Within transition-state theory on optB88-vdW//r2SCAN+rVV10 (no better than guessing on published processes), the initial uptake of Mo(CO)6 after the inhibitor HCOOH (100 Pa; a full layer wherever it stays) on clean Mo(110) vs. a-Si<sub>3</sub>N<sub>4</sub>, σ(NH<sub>2</sub>) = 4.3 nm⁻², σ(NH) = 4.3 nm⁻² (partial pressure of the precursor: 10 Pa) (remark: r2SCAN+rVV10 missed its lab check on sticking probabilities; first steps on ideal surfaces, not a film's selectivity; one patch of a glass that a learned potential made; the slab has a lower form; this approach missed its lab check on selectivity; uptake on Si3N4 may be too high) is found to have an orders of magnitude by which uptake on Mo(110) is faster than on Si<sub>3</sub>N<sub>4</sub> at 150 °C of -8.4 and an orders of magnitude by which uptake on Mo(110) is faster than on Si<sub>3</sub>N<sub>4</sub> at 250 °C of -7.4.